First-principles data

* one Cs atom on a substrate-free 1T-PtS2 single layer with an isolated S vacancy in the upper atomic plane of S: RPBE on r2SCAN+rVV10 geometries (remark: not checked against measurements) barrier to pass through the sheet from where it lands (from above) 6.09 eV, barrier to pass through the sheet from where it lands (from below) 5.88 eV
* one Cu atom on free-standing monolayer 1H-MoSe2 with O in place of one Se of the upper face: RPBE on r2SCAN+rVV10 geometries (remark: not checked against measurements; the path crosses beside the opening) barrier to pass through the sheet from where it lands (from above) 2.17 eV, barrier to pass through the sheet from where it lands (from below) 2.21 eV
* K adatom on a free-standing h-BN monolayer with a 21.8° 5-7 grain boundary with B-B bonds: r2SCAN+rVV10 (remark: not checked against measurements) barrier to pass through the sheet from where it lands (from above) 8.29 eV, barrier to pass through the sheet from where it lands (from below) 8.25 eV
* one Li atom on free-standing pristine monolayer 1H-MoS2, at 2% biaxial tension: HSE06+rVV10 on r2SCAN+rVV10 geometries (remark: not checked against measurements; the saddle is unconfirmed; assumes that the spin changes freely) barrier to pass through the sheet from where it lands 3.50 eV
* one chromium atom on free-standing monolayer 1H-MoSe2 with a vacancy of one molybdenum and all its six selenium neighbours: r2SCAN+rVV10 (remark: not checked against measurements; the empty opening is metastable; a trap on the path costs more to leave; assumes that the spin changes freely; leaving the opening costs more) barrier to pass through the sheet from where it lands 0.10 eV
* one Pt atom on free-standing monolayer 1T-PtSe2 with one Pt vacancy: HSE06+rVV10 on r2SCAN+rVV10 geometries (remark: not checked against measurements; a trap on the path costs more to leave; from below, a trap on the path costs more to leave; this method shows no barrier at that structure) barrier to pass through the sheet from where it lands (from above) -0.02 eV
* one Zr atom on free-standing monolayer 1T-SnS2 with one S vacancy in the upper face: rev-vdW-DF2 on r2SCAN+rVV10 geometries (remark: not checked against measurements; may not be converged; a trap on the path costs more to leave; from below, a trap on the path costs more to leave; the highest hop lies on one face, not in the crossing) barrier to pass through the sheet from where it lands (from above) 0.48 eV, barrier to pass through the sheet from where it lands (from below) 1.32 eV
* Co adatom on a free-standing h-BN monolayer with a 21.8° 5-7 grain boundary with N-N bonds: RPBE on r2SCAN+rVV10 geometries (remark: not checked against measurements; the highest hop lies on one face, not in the crossing) barrier to pass through the sheet from where it lands (from above) 1.06 eV, barrier to pass through the sheet from where it lands (from below) 2.50 eV
* one Y atom on unsupported monolayer h-BN with a hole formed by removing one N and its three neighbours, its 6 rim atoms replaced with O: RPBE on r2SCAN+rVV10 geometries (remark: not checked against measurements; leaving the opening costs more) barrier to pass through the sheet from where it lands 0.25 eV
* isolated Ga atom on substrate-free 1H-MoS2 single layer with a through-thickness S divacancy, one S atom missing from each face at the same lateral site: RPBE on r2SCAN+rVV10 geometries (remark: not checked against measurements) barrier to pass through the sheet from where it lands 3.32 eV
* free-standing monolayer 1H-MoS2 with a 21.8°, Mo-Mo-bonded 5-7 tilt boundary and one adsorbed Ti atom: rev-vdW-DF2 on r2SCAN+rVV10 geometries (remark: not checked against measurements; assumes that the spin changes freely; leaving the opening costs more) barrier to pass through the sheet from where it lands 1.04 eV
* one iron atom on an unsupported 1H-WSe2 monolayer with two neighbouring selenium vacancies on the upper side: rev-vdW-DF2 on r2SCAN+rVV10 geometries (remark: not checked against measurements) barrier to pass through the sheet from where it lands (from above) 2.49 eV, barrier to pass through the sheet from where it lands (from below) 0.04 eV